{"formula": "fluorinated (-111) facet of m-ZrO2 carrying 18.0 F per square nanometre", "case": "reaction Zr* + 4 F* + SiH4(g) → Zr vacancy + ZrHF3(g) + SiH3F(g) at a top Zr atom (originally bonded to 6 F; already out on the surface, 6.4 Å from its lattice site), restructured surface, 1.33 nm² supercell", "xc": "r²SCAN+rVV10", "remark": "this method missed its lab check on which materials etch; the surface has many rebuilt forms, and lower ones may exist; the surface is metastable, as it has a lower form", "overall reaction energy per atom removed [eV]": 3.62}
{"formula": "β-ZrF4(100)", "case": "reaction Zr* + 4 F* + 2 NMe3(g) → Zr vacancy + ZrF4(NMe3)2(g) at a top Zr atom (originally bonded to 6 F), 1.54 nm² cell", "xc": "RPBE//r²SCAN+rVV10", "remark": "not checked against measurements", "overall reaction energy per atom removed [eV]": -0.15}
{"formula": "sixfold-coordinated site on GaF3(01-12)", "case": "reaction Ga* + 3 F* + 3 C2H6(g) → Ga vacancy + Ga(C2H5)3(g) + 3 HF(g) at a top Ga atom (originally bonded to 6 F), cell area 2.01 nm²", "xc": "rev-vdW-DF2//r²SCAN+rVV10", "remark": "r2SCAN+rVV10 missed its lab check on which materials etch", "overall reaction energy per atom removed [eV]": 6.61}
{"formula": "α-AlF3(01-12), six-coordinated site", "case": "reaction Al* + 3 F* + 3 HBr(g) → Al vacancy + AlBr3(g) + 3 HF(g) at a top Al atom (originally bonded to 6 F), cell area 1.92 nm²", "xc": "ωB97M-V//r²SCAN+rVV10", "remark": "r2SCAN+rVV10 missed its lab check on which materials etch", "overall reaction energy per atom removed [eV]": 6.18}
{"formula": "fivefold-coordinated site on ScF3(100)", "case": "reaction Sc* + 3 F* + 2 CH3SH(g) → Sc vacancy + ScF(SCH3)2(g) + 2 HF(g) at a top Sc atom (originally bonded to 5 F), cell area 1.62 nm²", "xc": "RPBE//r²SCAN+rVV10", "remark": "r2SCAN+rVV10 missed its lab check on which materials etch; includes a rearrangement of the surface; the vacancy's form may be peculiar to r2SCAN+rVV10", "overall reaction energy per atom removed [eV]": 6.55}